DFT results

Crystal & Space group & System & Theory & E_strain [meV atom⁻¹] & Mean biaxial stress (tension positive) [GPa] \\
\hline
Be3 Mg1 O4 & I-42m & -1.5% biaxial strain in the (100) plane & PBE+D3(BJ) & 3.156 & -4.338 \\